Simulation summary

low-cristobalite SiO$_{2}$(101) (single-silanol coverage: 4.9 nm⁻²), band of the Si-O stretch of O bonded to Hf and Si (mixed with the Hf-O stretch of O bonded to Hf and Si; one mode per cell) at the reacting site after the step Hf-O-H* + ZnEt2 → Hf-O-ZnEt* + C2H6 (earlier: HfCl4 binds at O-H and loses Cl as HCl, then H2O replaces the grafted group's Cl with OH, releasing HCl (three times)), in-plane cell area of 1.6 nm² by GGA-PBEsol (remark: not checked against measurements; another conformer than in r2SCAN+rVV10; the product may have lower forms; rough, from few k-points) → infrared intensity per cell, sum of the two in-plane polarizations 84 km/mol